ZnSbO2Br (P2_1/m, #11)
functional: r2SCAN+rVV10
atomic volume: 18.6 A^3/atom

LaAg8Se6 (R-3, #148)
functional: r2SCAN
resistivity × MFP, worst axis: 44.5 ×10⁻¹⁶ Ω m²

Ba2SrB6O12 (R-3c)
functional: r2SCAN
heat of formation: -2.91 eV/atom

CoNi3 (R-3m, #166)
functional: r2SCAN
modulus of rigidity (G): 108 GPa
modulus of elasticity: 280 GPa
transverse contraction ratio: 0.29
mass density: 9.25 g cm⁻³
bulk modulus under hydrostatic loading: 223 GPa
A^U: 1.1

Ni5Ga2Al (I4/mmm, #139)
functional: r2SCAN
theoretical band gap: 0.00 eV

Zr2Ag4Zn3 (Fmmm, #69)
functional: r2SCAN
average net Bader charge per Zr atom: 1.52 e
average net Bader charge per Ag atom: -0.56 e
average net Bader charge per Zn atom: -0.27 e

Ca5Ir19Si12 (P-62m, #189)
functional: r2SCAN
g(E_F): 0.30 per eV per atom

TlMgFeCl5 (C2/c, #15)
functional: HSE06
theoretical E_g (direct): 3.65 eV
theoretical electronic band gap E_g with SOC included: 3.64 eV